| crystal | functional | remark | migration barrier of the pair of substitutional Cu and a vacancy on Rh sites (along [310]) [eV] | migration barrier of the pair of substitutional Cu and a vacancy on Rh sites (along [-130]) [eV] |
|---|---|---|---|---|
| Cu diffusion along the Σ5 (001) twist grain boundary in fcc Rh | DFT (r2SCAN) | this method missed its lab check | 0.54 | 0.54 |